First-principles data

Na3Mg2RhO6 (C2/m); r2SCAN meta-GGA; Bader volume averaged over Na sites 7.6 Å3; Bader volume averaged over Mg sites 4.6 Å3; Bader volume averaged over Rh sites 10.4 Å3; Bader volume averaged over O sites 14.1 Å3
Ni3ZnB2 (C2/m); r2SCAN meta-GGA; lightness in the CIE L*a*b* color space 77; CIE a* -1; color parameter b* 5; chroma in the CIE L*a*b* colour space 5